Calculated properties

chlorine replacing one host atom in the outermost plane of the palladium (111) surface, relaxed Cl position: off-site
functional: RPBE on rescaled rev-vdW-DF2 geometries
remark: the same calculation in rev-vdW-DF2 missed its lab check on pure metals
substitution energy of Cl for Pd (Cl referenced to gas-phase HCl minus ½ H2, Pd to solid Pd): 0.22 eV
energy of segregation from the corresponding site 4.5 Å deep to this site (negative if favorable): -2.33 eV

Si in place of one Mo atom 4.6 Å below the Mo/Si-terminated tetragonal MoSi2(110) surface
functional: r2SCAN+rVV10 on rescaled rev-vdW-DF2 geometries
remark: the same calculation in rev-vdW-DF2 missed its lab check on pure metals
substitutional formation energy E_form (Si supplied by solid silicon, Mo removed to solid molybdenum): 5.05 eV

one C atom filling a single Ni vacancy 3.8 Å beneath the Si-terminated (111) facet of NiSi2, relaxed C position: off-site
functional: rev-vdW-DF2
remark: this method missed its lab check on pure metals; a whole plane shifted sideways, so it may depend on the slab's size
E_sub (C vs. CH4(g) − 2 H2(g), Ni vs. FM solid Ni): 5.00 eV

NiSi(010) slab with one Ti atom substituted at the Ni site 3.3 Å below its Ni/Si-terminated surface, indices refer to a cell with b < a < c
functional: RPBE on rescaled rev-vdW-DF2 geometries
remark: the same calculation in rev-vdW-DF2 missed its lab check on pure metals
Ti-for-Ni substitutional energy E_subst (reference states: pure solid Ti, pure ferromagnetic solid Ni): 1.19 eV
energy of segregation from the corresponding site 5.0 Å deep to this site (negative if favorable): -0.12 eV

W substituting for one Ti atom at a depth of 1.8 Å in Si-terminated C54 TiSi2(111), indexed with a < b < c
functional: rev-vdW-DF2
remark: this method missed its lab check on pure metals; the clean surface is partly reconstructed
substitutional formation energy E_form (W supplied by solid tungsten, Ti removed to solid titanium): 1.22 eV
energy of segregation from the corresponding site 4.7 Å deep to this site (negative if favorable): 0.40 eV

substitutional Ag on one Si site 4.5 Å below the Si-terminated IrSi(011) surface, indices refer to a cell with b < a < c
functional: rev-vdW-DF2
remark: this method missed its lab check on pure metals; a whole plane shifted sideways, so it may depend on the slab's size
substitutional formation energy E_form (Ag supplied by solid silver, Si removed to solid silicon): 3.51 eV

F substituting for one Mo atom at a depth of 5.2 Å in Mo(111), relaxed F position: off-site
functional: rev-vdW-DF2
remark: this method missed its lab check on pure metals
substitution energy of F for Mo (F referenced to gas-phase HF minus ½ H2, Mo to solid Mo): 3.77 eV

Ge substituting for one Rh atom at a depth of 3.7 Å in Rh(100)
functional: BEEF-vdW on rescaled rev-vdW-DF2 geometries
remark: the same calculation in rev-vdW-DF2 missed its lab check on pure metals
substitutional formation energy E_form (Ge supplied by solid germanium, Rh removed to solid rhodium): -0.61 eV

Si in place of one Ni atom in the top plane of the ferromagnetic Ni(111) surface
functional: BEEF-vdW on rescaled rev-vdW-DF2 geometries
remark: the same calculation in rev-vdW-DF2 missed its lab check on pure metals
Si-for-Ni substitutional energy E_subst (reference states: pure solid Si, pure ferromagnetic solid Ni): -1.68 eV
energy of segregation from the corresponding site 4.0 Å deep to this site (negative if favorable): -0.21 eV

substitutional C at a lattice site 2.3 Å below the stepped Ru(10-15) surface, relaxed C position: off-site
functional: r2SCAN+rVV10 on rescaled rev-vdW-DF2 geometries
remark: the same calculation in rev-vdW-DF2 missed its lab check on pure metals
E_sub (C from CH4(g) − 2 H2(g), Ru to Ru(s)): 3.06 eV
energy of segregation from the corresponding site 3.9 Å deep to this site (negative if favorable): -1.44 eV

Ti-site In in amorphous TiN, averaged over sites
functional: PBEsol on r2SCAN geometries
remark: not checked against measurements; a learned potential made the glass
substitutional formation energy referenced to bulk In and bulk Ti: 4.36 eV

Mg substituting for one Al atom in the top layer of Al/Sc-terminated Al3Sc(111)
functional: RPBE on rescaled rev-vdW-DF2 geometries
remark: the same calculation in rev-vdW-DF2 missed its lab check on pure metals
substitutional formation energy E_form (Mg supplied by solid magnesium, Al removed to solid aluminum): 0.40 eV
energy of segregation from the corresponding site 4.9 Å deep to this site (negative if favorable): -0.16 eV